DFT results

TiN (100), bare, reaction C4H12NSi* + H2O → C4H13NOSi + H* at a full inhibitor layer of bis(dimethylamino)dimethylsilane (bound by SiMe2(NMe2)2 → SiC4H12N* + C2H6N*; 1.1 per nm²), 1.78 nm² cell, gas at 10 Pa
functional: transition-state theory on rev-vdW-DF2//r2SCAN+rVV10
remark: r2SCAN+rVV10 missed its lab check on layers' densities and losses; from a constrained structure, not a true saddle; its electronic state is in doubt; with estimated vibrations
base-10 logarithm of the reactive sticking coefficient, 250 °C: -18.8

non-crystalline Al₂O₃ with 7.2 surface OH groups per square nanometer, reaction [C6H6N]* + Mo(C6H6)2 → [C6H6N]Mo(C6H6)* + C6H6 at a full inhibitor layer of aniline (bound by aniline + OH* → C6H6N* + H2O; 4.5 per nm²), 1.11 nm² cell, gas at 10 Pa
functional: transition-state theory on HSE06-D3(BJ)//r2SCAN+rVV10
remark: not checked against measurements; a higher saddle may lie on the way; a structure isn't fully relaxed; from a constrained structure, not a true saddle; one patch of a glass that a learned potential made; the slab has a lower form; with estimated vibrations
base-10 logarithm of the reactive sticking coefficient, 250 °C: -51.9

gas-phase reaction MoOCl4 + Si(CH3)(OSiH3)3 → MoO(CH3)Cl3 + SiCl(OSiH3)3, second reactant: a molecular model of a methyl; surface modeled: a low-k organosilicate
functional: transition-state theory with Eckart tunneling on ωB97M-V//ωB97X-D3(BJ)
remark: not checked against measurements
decadic logarithm of the fraction of reactive collisions in the infinite-pressure limit at 100 °C: -29.5
decadic logarithm of the fraction of reactive collisions in the infinite-pressure limit at 200 °C: -24.8
decadic logarithm of the fraction of reactive collisions in the infinite-pressure limit at 300 °C: -21.7
decadic logarithm of the fraction of reactive collisions in the infinite-pressure limit at 400 °C: -19.5

the gas-phase protolysis SiCl(CH3)3 + CH3OH → Si(CH3)3(OCH3) + HCl
functional: transition-state theory with Eckart tunneling on ωB97M-V//ωB97X-D3(BJ)
remark: this method missed its lab check on rates
decadic logarithm of the fraction of reactive collisions in the infinite-pressure limit at 100 °C: -18.4
decadic logarithm of the fraction of reactive collisions in the infinite-pressure limit at 200 °C: -15.6
decadic logarithm of the fraction of reactive collisions in the infinite-pressure limit at 300 °C: -13.9
decadic logarithm of the fraction of reactive collisions in the infinite-pressure limit at 400 °C: -12.6

bare (110) face of tungsten, reaction Mo(PhEt)2 → C16H19Mo* + H* (by C-H scission; Mo(PhEt)2 = bis(ethylbenzene)molybdenum) at a full inhibitor layer of pyridine (bound by pyridine → C5H4N* + ½ H2; 4.7 per nm²), less one molecule per cell,, 1.48 nm² cell, gas at 10 Pa
functional: transition-state theory on rev-vdW-DF2//r2SCAN+rVV10
remark: not checked against measurements; a spectator ligand has slipped on or left its metal; a structure isn't fully relaxed; other bonds change too; the inhibitors move aside, over an unknown barrier; with estimated vibrations
base-10 logarithm of the reactive sticking coefficient, 250 °C: -5.9

gas-phase silylation Ru(EtCp)2 + SiH4 → Ru(EtCp)(SiH3) + EtCpH, EtCpH: 1-ethylcyclopentadiene
functional: transition-state theory with Eckart tunneling on ωB97M-V//ωB97X-D3(BJ)
remark: not checked against measurements; in ωB97M-V at 300 °C it's limited by the products' separation, so only an upper bound
decadic logarithm of the fraction of reactive collisions in the infinite-pressure limit at 100 °C: -38.7
decadic logarithm of the fraction of reactive collisions in the infinite-pressure limit at 200 °C: -29.8
decadic logarithm of the fraction of reactive collisions in the infinite-pressure limit at 300 °C: -24.0
decadic logarithm of the fraction of reactive collisions in the infinite-pressure limit at 400 °C: -19.9

gas-phase abstraction Ni(EtCp)2 + H → Ni(cyclo[C(CHCH3)CHCHCHCH])(EtCp) + H2
functional: transition-state theory with Eckart tunneling on ωB97M-V//ωB97X-D3(BJ)
remark: not checked against measurements
decadic logarithm of the fraction of reactive collisions in the infinite-pressure limit at 100 °C: -11.2
decadic logarithm of the fraction of reactive collisions in the infinite-pressure limit at 200 °C: -9.5
decadic logarithm of the fraction of reactive collisions in the infinite-pressure limit at 300 °C: -8.4
decadic logarithm of the fraction of reactive collisions in the infinite-pressure limit at 400 °C: -7.5

bare (110) face of molybdenum, reaction MoCl5 → MoCl4* + Cl* at a full inhibitor layer of benzenethiol (bound by PhSH → C6H5* + S* + ½ H2; 2.0 per nm²), 1.54 nm² cell, gas at 10 Pa
functional: transition-state theory on rev-vdW-DF2//r2SCAN+rVV10
remark: not checked against measurements; an upper limit; the inhibitors move aside, over an unknown barrier; with estimated vibrations
base-10 logarithm of the reactive sticking coefficient, 400 °C: 0.0

amorphous SiO2 with 4.1 OH per nm², reaction [C4H9O3P]H* + MoCl5 → [C4H9O3P]MoCl4* + HCl at a full inhibitor layer of butylphosphonic acid (bound by BuPO3H2 + OH* → PC4H10O3* + H2O; 3.4 per nm²), less one molecule per cell,, 1.45 nm² cell, gas at 10 Pa
functional: transition-state theory on r2SCAN+rVV10
remark: not checked against measurements; no saddle was found; one patch of a glass that a learned potential made; the products lie above the transition state; the slab has a lower form; with estimated vibrations
base-10 logarithm of the reactive sticking coefficient, 400 °C: -1.0

the gas-phase oxidative addition PtCl2(CO) + CH3OH → PtH(CH3O)Cl2(CO)
functional: transition-state theory with Eckart tunneling on ωB97M-V//ωB97X-D3(BJ)
remark: this method missed its lab check on rates; may be far slower at low pressure; the pair may be trapped as a complex
decadic logarithm of the fraction of reactive collisions in the infinite-pressure limit at 100 °C: -16.3
decadic logarithm of the fraction of reactive collisions in the infinite-pressure limit at 200 °C: -13.9
decadic logarithm of the fraction of reactive collisions in the infinite-pressure limit at 300 °C: -12.4
decadic logarithm of the fraction of reactive collisions in the infinite-pressure limit at 400 °C: -11.3

homogeneous gas-phase reaction of the Ti(N(CH₃)₂)4 precursor with SiH₄ (silylated product Ti(N(CH₃)₂)3(SiH₃), byproduct HN(CH₃)₂)
functional: transition-state theory with Eckart tunneling on ωB97M-V//ωB97X-D3(BJ)
remark: not checked against measurements
decadic logarithm of the fraction of reactive collisions in the infinite-pressure limit at 100 °C: -22.0
decadic logarithm of the fraction of reactive collisions in the infinite-pressure limit at 200 °C: -18.2
decadic logarithm of the fraction of reactive collisions in the infinite-pressure limit at 300 °C: -15.6
decadic logarithm of the fraction of reactive collisions in the infinite-pressure limit at 400 °C: -13.8

NbF₅ + SiCl₃ → NbF₄ + SiCl₃F (abstraction, gas phase)
functional: transition-state theory with Eckart tunneling on ωB97M-V//ωB97X-D3(BJ)
remark: not checked against measurements
decadic logarithm of the fraction of reactive collisions in the infinite-pressure limit at 100 °C: -6.7
decadic logarithm of the fraction of reactive collisions in the infinite-pressure limit at 200 °C: -6.5
decadic logarithm of the fraction of reactive collisions in the infinite-pressure limit at 300 °C: -6.4
decadic logarithm of the fraction of reactive collisions in the infinite-pressure limit at 400 °C: -6.2

the gas-phase protolysis Rh(cod)Cp + CH3OH → Rh(CH3O)(cod) + CpH, cod: 1,5-cyclooctadiene
functional: transition-state theory with Eckart tunneling on ωB97M-V//ωB97X-D3(BJ)
remark: this method missed its lab check on rates
decadic logarithm of the fraction of reactive collisions in the infinite-pressure limit at 100 °C: -22.5
decadic logarithm of the fraction of reactive collisions in the infinite-pressure limit at 200 °C: -18.7
decadic logarithm of the fraction of reactive collisions in the infinite-pressure limit at 300 °C: -16.4
decadic logarithm of the fraction of reactive collisions in the infinite-pressure limit at 400 °C: -14.8

gas-phase reaction Al(CH3)3 + SiH(OSiH3)3 → Al(Si(OSiH3)3)(CH3)2 + CH4, second reactant: a molecular model of a hydride; surface modeled: silica
functional: transition-state theory with Eckart tunneling on ωB97M-V//ωB97X-D3(BJ)
remark: not checked against measurements
decadic logarithm of the fraction of reactive collisions in the infinite-pressure limit at 100 °C: -25.4
decadic logarithm of the fraction of reactive collisions in the infinite-pressure limit at 200 °C: -21.3
decadic logarithm of the fraction of reactive collisions in the infinite-pressure limit at 300 °C: -18.5
decadic logarithm of the fraction of reactive collisions in the infinite-pressure limit at 400 °C: -16.5

gas-phase silyl group transfer between MoCl₅ and SiH₂Cl₂ producing Mo(SiHCl₂)Cl₄ and HCl
functional: transition-state theory with Eckart tunneling on ωB97M-V//ωB97X-D3(BJ) (ωB97X-V for some structures)
remark: not checked against measurements
decadic logarithm of the fraction of reactive collisions in the infinite-pressure limit at 100 °C: -18.5
decadic logarithm of the fraction of reactive collisions in the infinite-pressure limit at 200 °C: -15.8
decadic logarithm of the fraction of reactive collisions in the infinite-pressure limit at 300 °C: -14.0
decadic logarithm of the fraction of reactive collisions in the infinite-pressure limit at 400 °C: -12.7

bare (0001) face of ruthenium, reaction RuO4 → RuO3* + O* at a full inhibitor layer of acetylacetone (enol) (bound by Hacac → C5H7O2* + ½ H2; 2.5 per nm²), less one molecule per cell,, 1.57 nm² cell, gas at 10 Pa
functional: transition-state theory on r2SCAN+rVV10
remark: not checked against measurements; with estimated vibrations
base-10 logarithm of the reactive sticking coefficient, 250 °C: 0.0

the gas-phase ligand exchange WF6 + Al(C2H5)3 → W(C2H5)F5 + Al(C2H5)2F
functional: transition-state theory with Eckart tunneling on ωB97M-V//ωB97X-D3(BJ)
remark: not checked against measurements
decadic logarithm of the fraction of reactive collisions in the infinite-pressure limit at 100 °C: -9.2
decadic logarithm of the fraction of reactive collisions in the infinite-pressure limit at 200 °C: -8.5
decadic logarithm of the fraction of reactive collisions in the infinite-pressure limit at 300 °C: -8.0
decadic logarithm of the fraction of reactive collisions in the infinite-pressure limit at 400 °C: -7.6

amorphous Si₃N₄, surface groups: 4.3 NH₂/nm² + 4.3 NH/nm², reaction N-H* + Ru(acac)3 → N-Ru(acac)2* + Hacac (Ru(acac)3 = tris(acetylacetonato)ruthenium) at a full inhibitor layer of acetic acid (bound by AcOH + NH2* → C2H3O2* + NH3; 4.3 per nm²), 1.16 nm² cell, gas at 10 Pa
functional: transition-state theory on r2SCAN+rVV10
remark: not checked against measurements; from a constrained structure, not a true saddle; its edge-sharing tetrahedra may be unusually reactive; one patch of a glass that a learned potential made; the slab has a lower form; with estimated vibrations
base-10 logarithm of the reactive sticking coefficient, 250 °C: -35.9

the gas-phase ligand exchange TiCl4 + Si2H6 → TiHCl3 + SiH3SiH2Cl
functional: transition-state theory with Eckart tunneling on ωB97M-V//ωB97X-D3(BJ)
remark: not checked against measurements
decadic logarithm of the fraction of reactive collisions in the infinite-pressure limit at 100 °C: -20.9
decadic logarithm of the fraction of reactive collisions in the infinite-pressure limit at 200 °C: -17.4
decadic logarithm of the fraction of reactive collisions in the infinite-pressure limit at 300 °C: -15.1
decadic logarithm of the fraction of reactive collisions in the infinite-pressure limit at 400 °C: -13.4

gas-phase reaction Mo(N(CH3)2)4 + SiH3NHSiH3 → Mo(N(SiH3)2)(N(CH3)2)3 + HN(CH3)2, second reactant: a molecular model of an imide bridge; surface modeled: silicon nitride
functional: transition-state theory with Eckart tunneling on ωB97M-V//ωB97X-D3(BJ)
remark: not checked against measurements
decadic logarithm of the fraction of reactive collisions in the infinite-pressure limit at 100 °C: -12.7
decadic logarithm of the fraction of reactive collisions in the infinite-pressure limit at 200 °C: -11.5
decadic logarithm of the fraction of reactive collisions in the infinite-pressure limit at 300 °C: -10.6
decadic logarithm of the fraction of reactive collisions in the infinite-pressure limit at 400 °C: -9.9

non-crystalline Ta₂O₅ with 4.7 surface OH groups per square nanometer, reaction O-H* + Ru(EtCp)2 → O-Ru(EtCp)* + EtCpH (Ru(EtCp)2 = bis(ethylcyclopentadienyl)ruthenium) at a full inhibitor layer of butanethiol (bound by BuSH + OH* → C4H9S* + H2O; 3.1 per nm²), less one molecule per cell,, 1.27 nm² cell, gas at 10 Pa
functional: transition-state theory on ωB97M-V//r2SCAN+rVV10
remark: not checked against measurements; no saddle was found; one patch of a glass that a learned potential made; the products lie above the transition state; the slab has a lower form; with estimated vibrations
base-10 logarithm of the reactive sticking coefficient, 250 °C: -9.8

gas-phase conversion of WCl₅ to WCl₄I via protonolysis by HI with release of HCl
functional: transition-state theory with Eckart tunneling on ωB97M-V//ωB97X-D3(BJ)
remark: this method missed its lab check on rates; strong spin-orbit coupling is left out
decadic logarithm of the fraction of reactive collisions in the infinite-pressure limit at 100 °C: -7.2
decadic logarithm of the fraction of reactive collisions in the infinite-pressure limit at 200 °C: -6.5
decadic logarithm of the fraction of reactive collisions in the infinite-pressure limit at 300 °C: -6.0
decadic logarithm of the fraction of reactive collisions in the infinite-pressure limit at 400 °C: -5.6

gas-phase protolytic ligand exchange between RhCl(CO)₂ and (CH₃)₂NNH₂ forming Rh(CH₃N(CH₃)NH)(CO)₂ and HCl
functional: transition-state theory with Eckart tunneling on ωB97M-V//ωB97X-D3(BJ)
remark: this method missed its lab check on rates; overstated, as the saddle lies below the reactants; the pair may be trapped as a complex
decadic logarithm of the fraction of reactive collisions in the infinite-pressure limit at 100 °C: -1.0
decadic logarithm of the fraction of reactive collisions in the infinite-pressure limit at 200 °C: -2.1
decadic logarithm of the fraction of reactive collisions in the infinite-pressure limit at 300 °C: -3.0
decadic logarithm of the fraction of reactive collisions in the infinite-pressure limit at 400 °C: -3.6

gas-phase ligand-exchange reaction TiBr₄ + SiH₃N(CH₃)₂ → Ti(N(CH₃)₂)Br₃ + SiH₃Br
functional: transition-state theory with Eckart tunneling on ωB97M-V//ωB97X-D3(BJ)
remark: not checked against measurements
decadic logarithm of the fraction of reactive collisions in the infinite-pressure limit at 100 °C: -12.4
decadic logarithm of the fraction of reactive collisions in the infinite-pressure limit at 200 °C: -11.1
decadic logarithm of the fraction of reactive collisions in the infinite-pressure limit at 300 °C: -10.2
decadic logarithm of the fraction of reactive collisions in the infinite-pressure limit at 400 °C: -9.6